Simulation summary

LDA predicts that ordered MgSe0.25S0.25Te0.5 in Pm, monoclinic has a formation energy of -1.08 eV/atom.

In experiments on NiAs (hexagonal, P63/mmc), the formation enthalpy is -72 kJ/mol (298 K). GGA-PBEsol gives NiAs in Cmc2_1, orthorhombic a formation energy of -0.33 eV/atom.

PET-OMAD-S (machine-learned potential) gives SbGaSe2Te in Cm, monoclinic (remark: doubtful: it includes the strain energy of another functional's geometry) a formation energy of -0.27 eV/atom.

Measurements on Al2Cu (I4/mcm) find a formation enthalpy of -40.2 kJ/mol (θ). LDA gives theta-Al2Cu in I4/mcm, tetragonal (remark: doubtful: it includes the strain energy of another functional's geometry) a formation energy of -0.18 eV/atom.

PET-OMAD-S (machine-learned potential) gives Cd3PbSe4 in Pm-3m a formation energy of -0.45 eV/atom.

GGA-PBE gives ordered AlP0.25Sb0.75 in Cm, monoclinic a formation energy of -0.24 eV/atom.

optB88-vdW predicts that NiPtGeSi in Pm has a formation energy of -0.39 eV/atom.

GGA-PBE gives HfSi2N4 in R3m, rhombohedral (remark: doubtful: it includes the strain energy of another functional's geometry) a formation energy of -0.96 eV/atom.

GGA-PBEsol predicts that PtPd3Ni2Si3 in Amm2, orthorhombic has a formation energy of -0.72 eV/atom.

GGA-PBE predicts that K3TaNb2O9 in Amm2, orthorhombic has a formation energy of -2.58 eV/atom.

MACE-MPA-0 (machine-learned potential) gives Cd3InGaGeO8 in Cm a formation energy of -1.48 eV/atom.

PET-OMat-S (machine-learned potential) predicts that Rh3Cu2Pd in P-62m, hexagonal has a formation energy of 0.09 eV/atom.

GGA-PBEsol gives CSi7 in P3m1, trigonal a formation energy of 0.24 eV/atom.

r²SCAN predicts that AuInSn in Amm2 has a formation energy of -0.19 eV/atom.

LAK predicts that TaNbCN in P3m1, trigonal (remark: doubtful: it includes the strain energy of another functional's geometry) has a formation energy of -0.76 eV/atom.

GGA-PBE predicts that VCr3Te6 in R-3, rhombohedral has a formation energy of -0.25 eV/atom.